DFT results

## AlSb (space group F-43m), Ge_Al substitutional defect at a 90° Shockley partial with Al core, Burgers vector 1/6⟨112⟩, line along ⟨110⟩, glide plane (111), core structure: glide set, with the double-period reconstruction, one defect per 17.5 Å of line
HSE06 on r2SCAN geometries results
remark: the same calculation in r2SCAN missed its lab check in Si; includes the potential of a charged line, which depends on the cell
binding energy to the dislocation in charge state +1 (positive = attractive): 0.99 eV

## bare α-Al2O3(1-102), etch step *AlCl + HCl(g) → *AlCl-Cl + H (on 1 O) (HCl splitting its H-Cl bond; once the site has reacted with 1 HCl), 1.22 nm² cell
r2SCAN+rVV10 results
remark: other bonds change too
ΔE_ZPE for forming the product from the separated reactants: 0.16 eV

## the reaction Ti(N(CH3)2)4(g) + 9/4 [AlH(CH3)2]2(g) → Al3Ti(s) + 3/2 Al(CH3)3(g) + 4 CH3NCH2(g) + 2 H2(g) + 9/2 CH4(g)
ωB97M-V with measured sublimation enthalpies and rev-vdW-DF2's formation energy of the solid results
remark: this method missed its lab check
Δ_rH(298 K): 2.70 eV

## (-111) face of β-ZrF4, reaction Zr* + 4 F* + SiH4(g) → Zr vacancy + ZrHF3(g) + SiH3F(g) at a top Zr atom (originally bonded to 6 F), surface area of 1.80 nm² per cell
HSE06-D3(BJ)//r2SCAN+rVV10 results
remark: r2SCAN+rVV10 missed its lab check on which materials etch
overall reaction energy per atom removed: 3.48 eV

## Rh (space group Fm-3m), (111) cleavage with Ru replacing Rh atoms at the fracture plane, 1 Ru per 4 primitive in-plane unit cells (planar density 4.0 × 10¹⁴ cm⁻²), electrically neutral cell, cleaved between layers initially 2.19 Å apart, Ru on the relaxed fracture surface
r2SCAN meta-GGA results
remark: may be of another magnetic state; r2SCAN probably overstates the clean faces' magnetism
q_Bader(Ru): 0.15 e
minimum Ru-Rh distance: 2.615 Å
Ru height above the topmost host atom: -0.05 Å
atomic magnetic moment of ruthenium: 0.47 μB

## amorphous In-Zn mixed oxide with a molar In-to-Zn ratio of 1:2, O atom (bonded to 1 In and 3 Zn; 3.93 Å from the defect) at an O vacancy holding two H (charge +2; as one H on metal and a hydroxyl; the missing O was bonded to 1 In and 3 Zn; nearest metals Zn at 1.9 Å, Zn at 2.0 Å, In at 2.2 Å, Zn at 2.2 Å and Zn at 2.8 Å)
LAK on r2SCAN geometries results
remark: such values missed their lab check; a learned potential made the glass
¹⁷O quadrupolar coupling constant C_Q: 2.24 MHz

## amorphous In2O3, O atom (bonded to 4 In; 2.88 Å from the defect) at an O vacancy (charge +2; the missing O was bonded to 3 In; nearest metals In at 2.1 Å, In at 2.2 Å, In at 2.4 Å, In at 2.8 Å and In at 3.3 Å)
HSE06 on r2SCAN geometries results
remark: such values missed their lab check; a learned potential made the glass
¹⁷O quadrupolar coupling constant C_Q: 2.80 MHz

## zinc-blende ZnSe (space group F-43m), Sc on Zn's site
DD-RSH-CAM results
remark: a further charge may be stable; this method missed its lab check
maximum stable charge state: 1 e
lowest stable charge state: 0.00 e

## Al(C2H5)Cl2 adsorbed on Al/Cu-terminated θ-CuAl2(101)
RPBE//rev-vdW-DF2 results
remark: the same calculation in rev-vdW-DF2 missed its lab check
binding energy to the surface (negative if bound): -0.54 eV
reaction energy to form it from solid aluminum and gaseous CH4, HCl and H2: -1.03 eV

## the reaction Ir(MeCp)(cod)* → Ir(cod)* + (MeCp)* on Ir(211) precovered with 7.7 O per nm², 1.82 nm² cell, cod: 1,5-cyclooctadiene
optB88-vdW//rev-vdW-DF2 results
remark: the same calculation in rev-vdW-DF2 missed its lab check on clean surfaces' barriers; an adsorbed state may be short-lived
reaction barrier measured from the adsorbed reactant: 0.49 eV

## In_3/m-HfO2(-111) with 2.3 terminal OH/nm² and 2.3 bridging OH/nm², most stable configuration found, no reaction with the surface
DFT (PBEsol) results
remark: the same calculation in r2SCAN+rVV10 missed its lab check
average adatom–adatom binding energy per atom of the cluster, isolated-adatom reference (positive = attractive): 0.31 eV
single-atom removal energy, referenced to an isolated adatom on the surface: 0.45 eV
energy released per atom on forming the adsorbed cluster from free gas-phase atoms (positive if exothermic): 1.72 eV

## TiI4(ads) on TiN(111) with NH termination, one NH on every next nitrogen lattice site, 1.08 intact molecules per nm²
r2SCAN+rVV10 results
remark: an idealized termination
closest H···I hydrogen-bonding contact, surface N-H as donor: 2.79 Å
largest Δd(I-Ti) on adsorption: 0.104 Å

## defect complex of C_O and H near the interface of amorphous HfO2 on amorphous InGaZnO4, a-InGaZnO4 side of interface 1, d = 0.9 Å
TASK results
remark: one site in one model; the glass itself may hold the carrier; the passivant doesn't stay bonded at the defect; includes a wider rearrangement of the stack; an unsure charge correction; its depth differs with its charge; the same calculation in HSE06 missed its lab check
(+7/+5) charge transition level above the a-InGaZnO4 VBM: 0.63 eV

## CH2C(CH2)NH2 adsorbed on η2-CuAl(001) terminated by Al and Cu (axes b < c < a)
RPBE//rev-vdW-DF2 results
remark: the same calculation in rev-vdW-DF2 missed its lab check
formation energy E_f with respect to gaseous CH4, NH3 and H2: 2.98 eV

## B1 MgO, sodium–sodium defect pair (Na_Mg–Na_Mg), charge -1, spin 1/2, about C2v symmetry, nucleus: O with 4 Mg at 2.05 to 2.19 Å and 2 Na at 2.30 Å, with the most spin
HSE06 hybrid DFT results
remark: HSE06, which gave the structure, may spread the hole too far
¹⁷O A_iso: -34.3 MHz
electron–nuclear dipolar coupling constant T for ¹⁷O (A∥ = A_iso + 2T): -103 MHz
nuclear quadrupole coupling constant of ¹⁷O: -13.0 MHz
nuclear quadrupole coupling asymmetry η: 0.09
Voronoi spin population of the atom: 0.675 electrons
site-projected net spin of s character (PAW sphere): 0.009 electrons

## bare α-quartz SiO2(0001), closed by siloxane bridges, C atom (bonded to 3 H and Al; one of 2 alike) of intact adsorbed AlMe2Cl, coverage 0.70 per nm²
r2SCAN+rVV10 results
min. C-H bond distance: 1.09 Å
longest C–H bond: 1.10 Å
d(C–Al): 1.94 Å
height above the topmost non-hydrogen atom of the adsorbate-free surface: 2.6 Å

## amorphous indium gallium zinc oxide with an atomic ratio of In:Ga:Zn = 3:1:1, O atom (bonded to 4 In at 2.13 to 2.59 Å), pristine, quenched model 8
r2SCAN with semicore states results
remark: such values missed their lab check; a learned potential made the glass
¹⁷O quadrupolar coupling constant C_Q: 4.25 MHz

## In4AsP3 (space group P-43m), interstitial Al, an ordered alloy
r2SCAN+rVV10 with HSE06 band edges results
remark: a lower state may be missing; an unsure finite-size correction; unreliable, as a larger cell changes the relaxation energy greatly
reorganisation energy λ for hole capture by a centre of charge +2: 0.20 eV

## perovskite LaLuO3, (111) film at -2% biaxial strain, space group P21/c, pseudocubic axes a ≤ b ≤ c, single domain at 0 K and fixed strain
DFT-LDA results
remark: not checked against measurements
large-signal out-of-plane permittivity over ±1 MV/cm: 28.4
induced OOP polarization at a bias field of 1 MV/cm: 2.43 μC/cm2
ESD (1 MV/cm, field normal to film): 1.23 J/cm³

## O-substituted monolayer MoS2 (8.6 O per nm² on S sites), recoil ejection of MoO from the surface, Mo at z_top − 1.63 Å (z_top = highest atom), MoO kicked as one unit along the outward normal with its shared ligands, bonded to the surface via 3 Mo-S, 2 Mo-O and 2 O-Mo, A = 1.40 nm², T = 0 K, 18.8 eV recoil, single trajectory
r2SCAN molecular dynamics results
vertical displacement of MoO at 9.37 fs: 0.520 Å
vertical displacement of MoO at 19.89 fs: 1.03 Å
vertical displacement of MoO at 30.86 fs: 1.52 Å
vertical displacement of MoO at 42.6 fs: 2.03 Å
vertical displacement of MoO at 55.1 fs: 2.54 Å
vertical displacement of MoO at 68.93 fs: 3.03 Å

## TiN(001)/m-HfO2(010)/TiN(001) stack with 7.5 extra O atoms per nm², Hf atom (bonded to 7 O at 2.01 to 2.30 Å; 3.1 Å from the defect's centre; 3.1 Å into the monoclinic HfO2(010) from the electrode's outer plane) at interstitial H (2.1 Å into the monoclinic HfO2(010) from the electrode's outer plane) in a stack
LAK ΔSCF on r2SCAN geometries results
remark: atoms' shifts narrowly missed their lab check; one small model of the interface; the shift's zero is unsure by a few tenths of an eV; the frozen core made Hf's shifts 21% too large in test molecules
Hf 4f core-level shift relative to the mean binding energy 3 to 5.5 Å from the metal in defect-free monoclinic HfO2(010): -0.02 eV

## ordered Hf0.5Zr0.5O2 (space group Pc), magnesium–tungsten defect pair (Mg_Hf–W_Hf), polar orthorhombic phase, Hf and Zr in alternate (001) planes, charge +1, spin 1/2, about C1 symmetry, nucleus: Mg with 6 O at 2.03 to 2.38 Å, part of the defect, 2.1 Å from the atom with the most spin
HSE06 hybrid DFT results
remark: the isotropic part lacks core polarization
isotropic hyperfine constant a(²⁵Mg): 2.88 MHz
anisotropic ²⁵Mg hyperfine coupling constant b (A∥ = a + 2b): -0.25 MHz

## bare (0001) face of beta-Si3N4, surface N atom (bonded to 2 Si, and to Zr of the adsorbate; 0.3 Å below the adsorbate-free surface's top heavy atom; one of 3 alike) beside intact adsorbed ZrCp(NMe2)3, surface coverage 0.67 nm⁻²
r2SCAN on r2SCAN+rVV10 geometries results
remark: the surface is metastable, as it has a lower form; partly dissociated, with a bond stretched by over 18%
Bader effective charge of nitrogen in the ground state: -2.14 e
N Bader charge (core-hole state, incl. hole charge): -1.64 e
peak-to-peak variation of the initial-state nitrogen 1s shift among like atoms: 0.21 eV

## zircon-type ZrSiO4, vacancy–hydrogen defect pair (V_O–H_i), charge +1, atom: Si with 1 H at 1.52 Å and 3 O at 1.61 Å, 1.5 Å from the defect
HSE06 ΔSCF on r2SCAN geometries results
remark: such values missed their lab check; the H fills the vacancy; the frozen core may make Si's shifts 10 to 20% too large
Si 2p core-level binding energy shift from the defect-free crystal: 0.44 eV

## bare anatase TiO2(101), reaction Ti(tfac)2* + Htfac(g) → Ti(tfac)3* + H* (on O) (tfac = trifluoroacetylacetonate) at a top Ti atom (originally bonded to 5 O), surface area of 1.55 nm² per cell
RPBE//r2SCAN+rVV10 results
remark: not checked against measurements; a state may be metastable; crowded by its periodic images
ligand uptake energy (negative = exothermic): 0.38 eV

## paraguanajuatite (Bi2Se3), interstitial hydrogen atom
DD-RSH-CAM results
remark: a lower state may be missing; this method missed its lab check
maximum stable charge state: 1 e
lowest stable charge state: 0.00 e

## clean InP(111)A-2×2, reaction Ga(C2H5)3(g) → Ga(C2H5)2* + C2H5* (dissociative adsorption; Ga(C2H5)2 goes to the P atom and C2H5 to the In atom) at two bonded surface atoms (bare In and bare P), 1.80 nm² cell
r2SCAN+rVV10 results
TS distance between the Ga and P atoms that become bonded: 2.42 Å
TS distance between the C and In atoms that become bonded: 2.36 Å
TS bond length of the Ga–C bond that is cleaved: 2.46 Å
lower bound on the imaginary mode frequency at the first-order saddle point: 55 cm-1

## amorphous indium gallium zinc oxide with an atomic ratio of In:Ga:Zn = 1:1:2, Zn atom (neighbours O at 1.93, 1.96, 2.01 and 2.01 Å; nearest metal Zn at 2.68 Å; 3.13 Å from the defect) at an O vacancy holding one H (charge 0; as H on metal; the missing O was bonded to 1 In and 2 Zn; nearest metals Zn at 1.7 Å, Zn at 2.0 Å, In at 2.3 Å, Zn at 3.0 Å and Zn at 3.1 Å)
HSE06 on r2SCAN geometries results
remark: not checked against measurements; a learned potential made the glass; the isotropic part lacks core polarization; this form is never the stable one in HSE06
A_iso(⁶⁷Zn): 3.9 MHz
smallest-magnitude principal value of the ⁶⁷Zn hyperfine tensor: 3.4 MHz
⁶⁷Zn hyperfine tensor eigenvalue of second-largest magnitude: 3.6 MHz
largest-magnitude principal component of the zinc-67 hyperfine interaction: 4.8 MHz

## the reaction Hf(NH2)F3* → Hf(HF)(NH)F2* on Hf/N-terminated HfN(100)
harmonic transition-state theory on RPBE//rev-vdW-DF2 results
remark: probably too high; no saddle, and the path may rise further
decadic logarithm of the forward rate coefficient in s⁻¹ at 200 °C: -15.6
decadic logarithm of the forward rate coefficient in s⁻¹ at 300 °C: -10.2
decadic logarithm of the forward rate coefficient in s⁻¹ at 400 °C: -6.5
log10 k_b(300 °C) in s⁻¹, backward reaction: 10.7

## SnF4(001), reaction Sn(NMe3)* + 4 F* → Sn vacancy + SnF4(NMe3)(g) at a top Sn atom (originally bonded to 6 F), surface area of 1.65 nm² per cell
r2SCAN+rVV10 results
remark: not checked against measurements
desorption energy (E_des) of the etch product: 4.84 eV

## polar orthorhombic (Pca21) ZrO2 with N on 3.12% of the anion sites and Cl on 3.12% of the anion sites, Zr32O60N2Cl2 cell, zero applied stress, homogeneous P reversal with polar → spacer and spacer → polar layer transformation
r2SCAN+rVV10 results
remark: this method missed its lab check; real films switch at far lower fields
intrinsic coercive field for forward switching, from the steepest slope of the energy path: 10.3 MV/cm
backward-switching intrinsic E_c, from the steepest gradient of the energy–polarization path: 1.3 MV/cm

## Ru2Al3 (space group I4/mmm), freestanding 0.36 nm thick membrane with (101) surface orientation, made, 6 atomic planes thick, aluminum outermost on each side, initially 0.58 Å from the aluminum plane beneath
r2SCAN meta-GGA results
remark: not checked against measurements; partly reconstructed from the ideal cut
energy per atom relative to the bulk crystal at 0 K (excess atoms referenced to Al metal): 0.820 eV atom⁻¹
surface energy per nominal area at 0 K (excess atoms referenced to Al metal): 1.75 J m⁻²